DFT results

compound; symmetry; case; functional; remark; result
Pd3Bi2S2; I213; neutral S-on-Pd antisite, 28-atom cell; DFT-HSE06; -; average DOS within approximately ±0.4 eV of the Fermi level 0.232 states/eV per atom
Eu1 P2 Ru2; I4/mmm, no. 139; Cu at the Ru position (Cu_Ru), sublattice concentration 1/10; DFT-r2SCAN; doubtful: it relaxed to a cell whose proportions differ from the given one's by over 8%; energy of substitution 1.6 eV